With PBEsol, we obtain for Sn6In2CoAu in C2, no. 5 a mean bond length between the Co site and its 8 nearest neighbours of 2.658 Å.